Within r²SCAN with HSE06 band edges, Zr incorporated on the Sm sublattice (ZrSm) in SmBO₃ [P1̄, No. 2] (site 2i at 0.44 0.22 0.81, in the growth that favours it most) is found to have a defect formation energy with E_F halfway between the VBM and CBM of 0.28 eV.
A Br interstitial (Brᵢ) in Rb₂(OH)Br [P2₁/m, No. 11] was studied in r²SCAN+rVV10 with HSE06 band edges, where its zero-phonon line energy E_ZPL for capture of an electron by the defect with charge 0 equals 3.21 eV, its reorganisation energy λ for electron capture by a centre of charge 0 equals 1.41 eV, its ⟨ħω⟩ (e⁻ capture, initial q = 0) equals 26 meV, its classical NMP barrier (e⁻ capture, initial charge state 0) equals 0.57 eV, its emission peak energy for radiative electron capture in charge state 0 equals 1.80 eV and its PL band width W(300 K) for electron capture by the 0 state equals 0.66 eV.
Within DD-RSH-CAM, Al incorporated on the Ti sublattice (AlTi) in anatase (TiO₂) is found to have a trap level E_t − E_v (3+/2+) of 1.29 eV and a trap depth E_c − E_t (3+/2+) of 3.37 eV.
W on Ta's site in Tl3Cu3Ta2S8 [C2] was studied in r²SCAN+rVV10 with HSE06 band edges, where its number of unpaired spins in charge state +1 equals 0.00, its number of unpaired spins in charge state 0 equals 1 and its number of unpaired spins in charge state -1 equals 2.
Ba on Hf's site next to Nb on Hf's site in monoclinic HfO2 [P21/c] was studied in PBE0, where its binding energy E_b (isolated defects minus complex) for (Ba_Hf–Nb_Hf)¹⁻ formed from Ba_Hf²⁻ + Nb_Hf¹⁺ equals 0.75 eV, its binding energy E_b (isolated defects minus complex) for (Ba_Hf–Nb_Hf)²⁻ formed from Ba_Hf²⁻ + Nb_Hf⁰ equals 0.24 eV and its binding energy E_b (isolated defects minus complex) for (Ba_Hf–Nb_Hf)³⁻ formed from Ba_Hf²⁻ + Nb_Hf¹⁻ equals -0.30 eV.
A S monovacancy (VS) in CdZn₂S₃ [Cc, No. 9] (site 4a at 0.14 0.26 0.87) was studied in r²SCAN with HSE06 band edges (remark: further charges may be stable), where its trap level E_t − E_v (2+/0) equals 1.51 eV and its trap depth E_c − E_t (2+/0) equals 1.31 eV.
The (110) surface of Nb2CrB2 [P4/mbm] (ending in half a plane of Nb over 2 Cr and, on the other side, ending in half a plane of Nb over B) was studied in r²SCAN, where its avg. surface energy γ_s equals 3.48 J m⁻² and its mean direction-averaged surface stress (tensile positive) equals 1.8 N/m.
Within r²SCAN+rVV10 with HSE06 band edges, a C monovacancy (VC) in C₁₈H₁₅CrNO₃ [P1̄, No. 2] (site 2i at 0.01 0.17 0.91) is found to have a 0–0 transition energy for hole capture starting from charge state -1 of 3.24 eV, a structural relaxation energy after a defect of charge -1 captures a hole of 0.89 eV, an average phonon energy for hole capture in charge state -1 of 80 meV, a classical hole capture barrier (q = -1) of 1.54 eV, a PL band maximum ħω_max for radiative capture of a VBM hole in charge state -1 of 2.34 eV and an emission FWHM at room temperature for hole capture in charge state -1 of 0.66 eV.
Within DD-RSH-CAM, a Se monovacancy (VSe) in Cd₄TeSeS₂ [I4̄2m, No. 121] (remark: further charges may be stable) is found to have a trap level E_t − E_v (2+/0) of 1.28 eV and a trap depth E_c − E_t (2+/0) of 0.75 eV.
the Ni2In-type BaH₂(101̄0) surface (terminated by half a layer of H over BaH, from the bulk band edges) was studied in HSE06, where its ionization energy equals 4.33 eV.
Within r²SCAN+rVV10, a randomly substituted solid solution of (BiₓTb₁₋ₓ)₂S₃ (x = 0.75) [Pnma, No. 62] is found to have an alloy mixing energy E_mix of 18.2 meV per atom, a solid-solution interaction parameter W of 0.243 eV per shared site, a D_calc of 6.79 g cm⁻³ and a deviation from Vegard's law, (V − V_Vegard)/V_Vegard of -1.0 %.
Within r²SCAN+rVV10, FrHg₂F₇ [Cmmm, No. 65] is found to have an energy cost of exfoliation per unit area (ΔE_exf) of 40.9 meV/Å^2, an E_exf of 114 meV per atom, an exfoliation energy without layer relaxation of 51.4 meV/Å^2, a monolayer density of states at the Fermi level of 0.23 per eV per atom and a monolayer WF of 7.47 eV.
A neutral O vacancy in Gd3Al5O12 [Ia-3d] (O-rich) was studied in r²SCAN, where its formation energy equals 6.93 eV.
Within r²SCAN, a neutral Cr monovacancy (VCr) in CrP [Pnma, No. 62] (Cr-rich) is found to have an E_f (unrelaxed) of 2.12 eV and a change in total magnetic moment of 2.7 μ_B.
O incorporated on the N sublattice (ON) in β-Ca₃N₂ was studied in r²SCAN with HSE06 band edges (remark: further charges may be stable), where its trap level E_t − E_v (1+/0) equals 1.70 eV and its trap depth E_c − E_t (1+/0) equals 0.02 eV.
Within r²SCAN, the D022 TiAl₃(001) surface (terminated by TiAl over 2 Al and, on the other side, terminated by 2 Al over TiAl) is found to have an avg. surface energy γ_s of 1.95 J m⁻² and a mean direction-averaged surface stress (tensile positive) of 0.5 N/m.
A neutral Nb monovacancy (VNb) in Nb₃Se₄ [P6₃/m, No. 176] (Nb-rich) was studied in r²SCAN, where its E_f (unrelaxed) equals 2.26 eV and its change in total magnetic moment equals 0.0 μ_B.
Within HSE06, a Bi monovacancy (VBi) in BiO₂ [C2/c, No. 15] is found to have a trap level E_t − E_v (3+/2+) of 1.06 eV and a trap depth E_c − E_t (3+/2+) of 1.28 eV.
Within r²SCAN+rVV10 with HSE06 band edges, Ta on Mo's site in 3R-MoS2 [R3m] is found to have a trap level E_t − E_v (0/1-) of 0.08 eV and a trap depth E_c − E_t (0/1-) of 1.34 eV.
Within r²SCAN, the (111) surface of SrS [Pm-3m] (ending in half a plane of S over Sr) is found to have a specific surface energy of 0.57 J m⁻².
chalcopyrite CuAlTe₂ was studied in r²SCAN+rVV10, where its E_hull equals 0.0 meV per atom, its cohesive energy (E_coh) equals 3.62 eV/atom, its D_calc equals 5.31 g cm⁻³ and its E_form (SOC) equals -0.388 eV/atom. In experiments on it, the density is 5.5 g/cm³ (chalcopyrite).
Within HSE06, the (20-1) surface of PtGeSeS2 [C2/m] (ending in Se over Pt, from the bulk band edges) is found to have an ionization energy of 6.06 eV.
Within r²SCAN, wurtzite AlN [P63mc] is found to have an E_hull of 0.0 meV per atom, a cohesive energy (E_coh) of 5.82 eV/atom and a D_calc of 3.27 g cm⁻³. Experimentally, AlN (P63mc) has a cohesive energy of 1113 kJ/mol (heats of formation) and a density of 3.26 g/cm³ (wurtzite, 300 K).
the Bi₂O₂Te(101) surface [I4/mmm, No. 139] (terminated by half a layer of Te over O, from the bulk band edges) was studied in r²SCAN, where its ionization energy equals 5.11 eV.
A Sn antisite on the Sr site (SnSr) in SrSnTeO₆ [P312, No. 149] was studied in r²SCAN with HSE06 band edges (remark: further charges may be stable), where its zero-phonon line energy E_ZPL for capture of an electron by the defect with charge +2 equals 2.38 eV, its reorganisation energy λ for electron capture by a centre of charge +2 equals 0.92 eV, its ⟨ħω⟩ (e⁻ capture, initial q = +2) equals 48 meV, its lower bound on the Huang–Rhys factor S for electron capture in charge state +2 equals 19.1, its classical NMP barrier (e⁻ capture, initial charge state +2) equals 0.57 eV and its emission peak energy for radiative electron capture in charge state +2 equals 1.45 eV.
Ba₃AlGe₂ [Pnma, No. 62] was studied in r²SCAN, where its E_f equals -0.57 eV/atom.
the HfSe₃(001) surface [P2₁/m, No. 11] (terminated by 2 Se over Hf) was studied in r²SCAN+rVV10, where its Δz of surface Se (positive away from the slab center) equals 0.01 Å.
A H interstitial defect (Hᵢ) in La₂ZnPdO₆ [P2₁/c, No. 14] was studied in r²SCAN with HSE06 band edges, where its trap level E_t − E_v (1+/0) equals 2.35 eV, its trap depth E_c − E_t (1+/0) equals 0.58 eV, its trap level E_t − E_v (0/1-) equals 2.77 eV and its trap depth E_c − E_t (0/1-) equals 0.17 eV.
the Cd₃Zn₂TeSe₄(152) surface [Imm2, No. 44] (terminated by CdZn₂TeSe₃ over Cd₂Se, from the bulk band edges) was studied in HSE06, where its conduction band minimum below the vacuum level equals 4.45 eV.
O incorporated on the Se sublattice (OSe) in OsSbSe [P2₁/c, No. 14] was studied in r²SCAN with HSE06 band edges (remark: further charges may be stable), where its 0–0 transition energy for hole capture starting from charge state -2 equals 1.18 eV, its structural relaxation energy after a defect of charge -2 captures a hole equals 0.33 eV, its average phonon energy for hole capture in charge state -2 equals 17 meV, its lower bound on the Huang–Rhys factor S for hole capture in charge state -2 equals 19.2, its classical hole capture barrier (q = -2) equals 0.56 eV and its PL band maximum ħω_max for radiative capture of a VBM hole in charge state -2 equals 0.86 eV.
NiSb₂O₄ [P4₂/mbc, No. 135] was studied in r²SCAN+U, where its magnetic moment equals 0.00 μ_B/atom.
A vacancy of Se next to interstitial H in zinc-blende ZnSe [F-43m] was studied in r²SCAN (remark: at or just beyond a band edge in HSE06), where its trap level E_t − E_v (3+/1+) equals -0.38 eV.